Calculated properties

| Formula | Space group | Method | Calculated energy gap including spin-orbit interaction [eV] | Density [g/cm^3] | Formation energy with respect to competing phases [meV per atom] |
|---|---|---|---|---|---|
| Ba7SrNb16O48 | Fmm2 | r2SCANh | 3.42 | 5.55 | 39 |
| Sc18Mo2PoO36 | No. 147 | r2SCANh | 3.40 | 4.58 | 13 |
| HgBe15Se8S8 | No. 42 | r2SCANh | 3.33 | 3.89 | 50 |
| In24GaAl7P32 | No. 215 | r2SCANh | 2.12 | 4.31 | 11 |
| Pb24Ti7SnO40 | No. 1 | r2SCANh | 3.35 | 7.72 | 45 |
| Sc7In24SbS48 | No. 146 | r2SCANh | 1.63 | 4.46 | 46 |
| ordered Ag2GaBSe0.125S3.875 | No. 1 | r2SCANh | 2.75 | 4.75 | 25 |
| SrBe8Cd7Si16As32 | No. 82 | r2SCANh | 1.74 | 4.57 | 83 |